Crystal  Space group  Functional  Result
BeNbSi  #62  DFT (r2SCAN)  net spin moment 0.00 μB per atom
chlorine pentafluoride  #62  DFT (r2SCAN)  strongest IR peak position 650 cm⁻¹; integrated intensity of the strongest infrared band 832 km/mol per formula unit; total IR intensity per unit volume 22.07 km/mol per Å³; ratio of strongest-line to total infrared intensity (I_max/I_tot) 44 %; ω_max(Γ) without LO-TO splitting 748 cm⁻¹